Simulation summary

When Co2FeSnO6 (space group R3) is calculated with r²SCAN+U, the 5p orbital population per Sn atom (occupied states) is 0.9, the mean energy of the filled tin 5p states measured from the valence band edge is -4.75 eV, the 2p orbital population per O atom (occupied states) is 5.1 and the mean energy of the filled oxygen 2p states measured from the valence band edge is -3.34 eV.

When hexagonal Y3HgCd3Ga2 (space group P-62m, hexagonal) is calculated with DFT (r2SCAN), the EFG V_zz (Y) is -4.60 ×10²¹ V/m², the Y quadrupolar asymmetry parameter η_Q is 0.58, the EFG V_zz (Cd) is 3.35 ×10²¹ V/m², the Cd quadrupolar asymmetry parameter η_Q is 0.35, the EFG V_zz (Ga) is -6.20 ×10²¹ V/m² and the Ga quadrupolar asymmetry parameter η_Q is 0.00.

We ran DFT (r2SCAN) on SrNi5Sb2 (space group Immm) and found that its mean Bader atomic volume of strontium is 17.4 Å3, its mean Bader atomic volume of nickel is 14.2 Å3 and its mean Bader atomic volume of antimony is 22.4 Å3.

When orthorhombic SrCu2Si (space group Pmmn, orthorhombic) is calculated with DFT (r2SCAN), the stiffness coefficient c44 is 28.6 GPa, the stiffness coefficient c55 is 25.7 GPa and the stiffness coefficient c66 is 43.0 GPa.

When monoclinic MgInGa3 (space group P21/c, monoclinic) is calculated with DFT (r2SCAN), the EFG V_zz (Mg) is 0.96 ×10²¹ V/m², the Mg quadrupolar asymmetry parameter η_Q is 0.75, the unsigned quadrupole coupling constant (QCC) of Mg is 4.60 MHz, the highest zero-field quadrupole resonance frequency of the Mg nuclei is 1.27 MHz, the EFG V_zz (In) is -5.35 ×10²¹ V/m² and the In quadrupolar asymmetry parameter η_Q is 0.87.

We ran r²SCAN+U on monoclinic Cs2Mg3VF12 (space group C2/m, monoclinic) and found that its magnetisation μ_0M is 0.042 T.

We ran DFT (r2SCAN) on CsRb2Tl3F6 (space group C2/m) and found that its E(VB) − E(VB−1) is 0.20 eV.

When rhombohedral BiScO3 (space group R3c, rhombohedral) is calculated with DFT (r2SCAN), the average Bader charge of Bi is 1.91 e, the average Bader charge of Sc is 2.09 e and the average Bader charge of O is -1.33 e.